DFT results

K4P2Zn (#166) by r2SCAN and r2SCAN+rVV10 → static dielectric constant 7.6
B2BiFO4 (#145) by DFT (r2SCAN) → static dielectric constant 14.1
Mn4Nb2O9 (#165) by r2SCAN+U and HSE06 → static dielectric constant 17.9; vs expt.: static permittivity 16 (at microwave frequency)
K2AgVS4 (Fddd) by r2SCAN and r2SCAN+rVV10 (remark: has imaginary modes) → static dielectric constant 7.4
O4VZr (#88) by r2SCAN+U and HSE06 → static dielectric constant 33.6
AgGaTe2 (silver gallium ditelluride) (#14) by r2SCAN and r2SCAN+rVV10 → static dielectric constant 12.6; vs expt.: AgGaTe2 (chalcopyrite, I-42d): static permittivity 14.5 (along c)
AsRuTa (#216) by DFT (r2SCAN) → static dielectric constant 29.0
AgF5Sn (#15) by DFT (r2SCAN) (remark: has imaginary modes) → static dielectric constant 6.1
Cr3GaMn2S8 (#166) by r2SCAN and PBEsol+U → static dielectric constant 12.5
BaN2Ti (#129) by DFT (r2SCAN) → static dielectric constant 31.1
B2Ba2ClGdO6 (#11) by r2SCAN and HSE06 → static dielectric constant 11.6
F9K5Th (#36) by DFT (r2SCAN) → static dielectric constant 8.0
As4BeMgSn2 (#82) by r2SCAN and r2SCAN+rVV10 → static dielectric constant 13.1
o-phosphorus(V) oxide by DFT (r2SCAN) → static dielectric constant 4.7
CsVP2S7 (C2) by r2SCAN and HSE06 → static dielectric constant 9.5
LBO (LBO) (#33) by DFT (r2SCAN) → static dielectric constant 5.5; vs expt.: static permittivity 10 (single crystal, along x, 298 K, at 1 kHz, approximate, loss 0.1)